Computed values

1. InPtSr (Pnma): r2SCAN crystallographic density D_x 8.98 g/cm^3, energy relative to competing phases -16 meV per atom, cohesive energy 4.17 eV atom⁻¹, N(E_F) 0.48 per eV per atom
2. Ti3ZrAs2 (I4/mmm): PBEsol crystallographic density D_x 6.50 g/cm^3, N(E_F) 0.59 per eV per atom
3. In5Ga3 (I4/mcm): r2SCAN crystallographic density D_x 6.88 g/cm^3, cohesive energy 2.49 eV atom⁻¹, N(E_F) 0.40 per eV per atom
4. AlGaMgLi5 (R3m): r2SCAN crystallographic density D_x 1.89 g/cm^3, energy relative to competing phases 30 meV per atom, cohesive energy 2.17 eV atom⁻¹, N(E_F) 0.33 per eV per atom